Computed values

Br12 Cr1 Cs4 Ge1 (space group R-3m); r2SCAN+rVV10 (remark: doubtful: it includes the strain energy of another functional's geometry); enthalpy of formation: -1.6 eV atom⁻¹
Co2 Ga2 Ir2 Ru1 Zn1 (space group P4mm); r2SCAN+SOC; magnetization M: 0.6 μB per atom